Computed values

At the HSE06 hybrid DFT level, CuLaS2 (P3m1, trigonal) (under +1.5% shear between [0001] and [1-100]) shows a theoretical lowest direct bandgap of 3.014 eV, a strain energy per atom of 0.312 meV atom⁻¹ and a τ of 0.290 GPa.

According to DFT (PBEsol), Ta2V3C2N3 (P3m1) has a cell volume per atom of 9.6 Å^3/atom.